## TiZrTa2Si2 (I4mm)
TM results
DOS within ~0.2 eV of E_F: 0.493 states/eV per atom